First-principles data

alpha-Mg2C3, biaxially strained by -2.4% in the (001) plane by DFT (r2SCAN) => average volume per atom 12 Å3/atom
CaMg5As4 (calcium magnesium arsenide) in No. 164 by DFT (LDA) => average volume per atom 21 Å3/atom
MgSiN2 in No. 166 by SOGGA => average volume per atom 13 Å3/atom
intermetallic TaRuIrAl in No. 47 by PET-OMat-S (machine-learned potential) => average volume per atom 15 Å3/atom